First-principles data

1. Zr3Ti6C2N in C2/m: HSE D(E) averaged from about 0.4 eV below to about 0.4 eV above E<sub>F</sub> 0.543 states/eV per atom, largest normal-mode wavenumber at the simulation cell's Brillouin-zone center 649.1 cm-1, mixing energy relative to ZrTi<sub>2</sub>N and ZrTi<sub>2</sub>C in the Cmmm structure -0.491 meV atom⁻¹
2. Hf<sub>3</sub>Se<sub>2</sub> in I4/mmm, no. 139: HSE12s D(E) averaged from about 0.4 eV below to about 0.4 eV above E<sub>F</sub> 0.268 states/eV per atom